GGA-PBE run on Cr2SbBi [P-6m2] finished: formation energy from the elements = 0.26 eV atom⁻¹
r²SCAN run on Al6N5P [Cm] (remark: doubtful: it includes the strain energy of another functional's geometry) finished: formation energy from the elements = -1.32 eV atom⁻¹